DFT results

With r²SCAN+rVV10, we obtain for a neutral Vac_V center in NiV2O6 (nickel vanadium oxide) (space group C2/c) (supercell size: 36 atoms) a calculated gap between filled and empty levels of 0.308 eV.
Calculations on a neutral As vacancy in GaAl3P3As (space group Pm) (32-atom cell) with WC yield a calculated gap between filled and empty levels of 0.000 eV.
Calculations on a neutral V_Te center (next to 6 Pb) in SnPb3Se2Te2 (space group P4mm) (supercell size: 32 atoms) with HSE12 yield a calculated gap between filled and empty levels of 0.000 eV.
With RS-DDH, we obtain for a Mn_In center (site 2 of 2) in monoclinic VInO4 (space group C2/m) (substitution level 1/4) a calculated gap between filled and empty levels of 3.335 eV, a net spin moment of the cell of 4 μB and a largest spin moment on one atom of 3.520 μB.
With DFT-r2SCAN, we obtain for Sb substituting for Sn (site 2 of 2) in PbSn4Te5 (space group C2/m) (1 in 12) a calculated gap between filled and empty levels of 0.000 eV.
With r²SCANh, we obtain for a Mg_Li center in Na2Li2RuO4 (sodium lithium ruthenium oxide) (space group C2/m) (substitution level 1/6) (remark: not the ground state) a calculated gap between filled and empty levels of 0.342 eV, a net spin moment of the cell of 5 μB and a largest spin moment on one atom of 1.167 μB.
With r²SCAN0, we obtain for a Te_Cu center in chalcopyrite CuBSe2 (substitution level 1/10) a calculated gap between filled and empty levels of 1.836 eV, a net spin moment of the cell of 1 μB and a largest spin moment on one atom of 0.343 μB.
With MN15, we obtain for Ti substituting for Bi in LuBiO3 (space group Pnma) (25% Ti) a calculated gap between filled and empty levels of 3.498 eV, a net spin moment of the cell of 1 μB and a largest spin moment on one atom of 0.429 μB.
With DFT-HSE06, we obtain for InSc6YSiN7 (space group P-1) (pair in the middle configuration) a calculated gap between filled and empty levels of 0.000 eV.
Calculations on Ge substituting for Al in CuZn2AlS4 (space group I-42m) (1 in 5) with DFT-HSE06 yield a calculated gap between filled and empty levels of 0.641 eV, a net spin moment of the cell of 1 μB and a largest spin moment on one atom of 0.176 μB.
With DSH, we obtain for a neutral V_Cs center (site 1 of 2) in Cs2BaThS4 (cesium barium thorium sulfide) (space group P2/m) (supercell size: 32 atoms) a calculated gap between filled and empty levels of 0.000 eV and a largest spin moment on one atom of 0.158 μB.
Calculations on a neutral V_As center (site 1 of 6) in Al2In5PAs6 (space group Imm2) (supercell size: 28 atoms) with DFT-PBEsol yield a calculated gap between filled and empty levels of 0.000 eV.
With DD-RSH-CAM, we obtain for Cd substituting for V in MgV2O5 (space group Cmcm) (12.5% Cd) a calculated gap between filled and empty levels of 3.762 eV, a net spin moment of the cell of 5 μB and a largest spin moment on one atom of 0.825 μB.
Calculations on an In_Mn center in MnK2Cl4Br2 (space group I4/mmm) (substitution level 1/4) with DD-RSH-CAM yield a calculated gap between filled and empty levels of 0.000 eV, a net spin moment of the cell of 8 μB and a largest spin moment on one atom of 3.800 μB.
Calculations on Pt substituting for Sc in wolframite-type ScTaO4 (space group P2/c) (1 in 4) with r²SCAN+rVV10 yield a calculated gap between filled and empty levels of 0.179 eV.
With r²SCAN+rVV10, we obtain for a Sn_As center in Cd3AsI3 (space group Pm) (substitution level 1/4) (remark: doubtful: the k-points may have missed a band edge, or a crossing of bands) a calculated gap between filled and empty levels of 0.067 eV.
Calculations on an I_Te center (site 3 of 4) in Zn2HgSeTe2 (space group Cm) (12.5% I-doped) with DFT (LDA) yield a calculated gap between filled and empty levels of 0.000 eV.
With GW (G0W0@r²SCAN), we obtain for a F_O center in PNO (space group Cc) (substitution level 1/12) a calculated gap between filled and empty levels of 3.833 eV.
With HSE06+D3(BJ), we obtain for CdSnO2 (cadmium tin oxide) (space group Pmm2) (remark: doubtful: a label or description may not fit the structure that was computed) a calculated gap between filled and empty levels of 1.173 eV.
Calculations on a neutral As-on-Al antisite (site 1 of 3) in Ga4Al3As6Sb (space group Cm) (56-atom cell) with DFT-HSE06 yield a calculated gap between filled and empty levels of 0.227 eV, a net spin moment of the cell of 0.000 μB and a largest spin moment on one atom of 0.000 μB.
With DFT (LDA), we obtain for a neutral H_i center in ordered In0.75Ga0.25As (space group R3m) (supercell size: 48 atoms) a calculated gap between filled and empty levels of 0.000 eV.
With DFT-HSE06, we obtain for a Sn_V center in a sheet of VTe4 (vanadium telluride) (substitution level 1/4) (remark: doubtful: the moment doesn't fit the electron count, so bands are partly filled on this k-mesh) a calculated gap between filled and empty levels of 0.000 eV, a net spin moment of the cell of 2.144 μB and a largest spin moment on one atom of 2.257 μB.
With SOGGA, we obtain for Y8CGe3Te4 (space group R-3m) a calculated gap between filled and empty levels of 0.000 eV.
With r²SCAN+D3(BJ), we obtain for a neutral V_Sn center in Sc2ZnSnN4 (scandium zinc tin nitride) (space group Pm) (supercell size: 32 atoms) a calculated gap between filled and empty levels of 0.000 eV.